Simulation summary

We ran AM05 on NbV5(10-10) surface (P-3m1, trigonal) (d_slab = 11.1 Å) and found that its work function is 3.3 eV.
We ran HISS on Y5SnSe4(100) surface (I4/m, tetragonal) (d_slab = 18.3 Å) and found that its work function is 2.7 eV.
When the (110) surface of Fe3PtNi2 (P4/mmm) (7.3 Å film) is calculated with r²SCAN, the work function is 4.7 eV.
When Ca3Al2Ge4(110) surface (C2/m, monoclinic) (d_slab = 11.5 Å) is calculated with HSE06, the work function is 3.4 eV.